Calculated properties

ScTaP (P4/nmm); MS-PBEl; volume 17.4 Å³/atom
Nb2GaC MAX phase (P63/mmc), +1.6% biaxial strain in the (10-10) plane; GAM; volume 14.6 Å³/atom
AuCoNa$_2$O$_4$ (Cm, #8); CHGNet 0.3.0+D3(BJ) (machine-learned potential) (remark: doubtful: it relaxed to a cell whose proportions differ from the given one's by over 8%); volume 13.4 Å³/atom
Ge$_2$Y (P6/mmm, #191); r2SCAN-L; volume 21.7 Å³/atom
Sr2Zn4AlInSi2 (C2); HSE06; volume 20.8 Å³/atom
HfPt$_4$YZn$_2$ (P$\bar{6}$m2, #187); r2SCAN; volume 17.7 Å³/atom
BaCl$_4$F$_2$Si (I4/mmm, #139); r2SCAN; volume 29.6 Å³/atom
CsLiNaS$_4$Ta (I$\bar{4}$, #82), pressure: 3 GPa; HSE06; volume 25.3 Å³/atom
CaCuSiY (F$\bar{4}$3m, #216); HSE06; volume 21.8 Å³/atom
Sc2H2IBr3 (P3m1); r2SCAN+D3(BJ); volume 20.4 Å³/atom
Rb2KPdCl6 (I4/m); PBEsol; volume 28.8 Å³/atom
Sr2Ru2NiIrAs4 (C222); r2SCAN; volume 19.7 Å³/atom